{"formula": "RuRhCdSn", "sg": "F-43m", "case": "on the lattice of RuRhZnSn", "xc": "HISS", "lowest optical phonon at the zone centre (negative if imaginary) [cm⁻¹]": 210.8}
{"formula": "AgAl4 intermetallic", "sg": "R-3m, no. 166", "case": "-1% uniaxial strain along [11-20]", "xc": "DFT (PBEsol)", "density of states within about 0.2 eV of the Fermi level [states/eV per atom]": 0.319, "energy relative to the unstrained cell [meV/atom]": 0.439, "uniaxial stress, positive in tension [GPa]": -0.719}
{"formula": "GaAl3N2Bi2", "sg": "Cmm2", "case": "on the lattice of GaAl3N2Sb2", "xc": "r2SCAN+D3(BJ)+SOC", "calculated band gap [eV]": 0.00}
{"formula": "LaRuAsO", "sg": "P4/nmm, no. 129", "xc": "HISS+SOC", "calculated band gap [eV]": 0.00}